a-InGaZnO4 (cooling rate 3 K/ps), O atom (bonded to 3 In and 1 Zn; 3.50 Å from the defect) at an O vacancy holding two H (charge +2; as one H on metal and a hydroxyl; the missing O was bonded to 2 In and 1 Ga; nearest metals Ga at 1.9 Å, In at 2.0 Å, In at 2.3 Å, Ga at 3.3 Å and Zn at 3.6 Å) by r²SCAN (remark: not checked against measurements; a learned potential made the glass; without the cell's charged background, about 0.2 eV higher per unit of positive charge; with the core hole its sign may differ) → initial-state O 1s binding-energy shift (relative to its element's mean in the defect-free film) 0.30 eV, initial-state O 1s binding-energy shift (relative to the same atom without the defect) 0.14 eV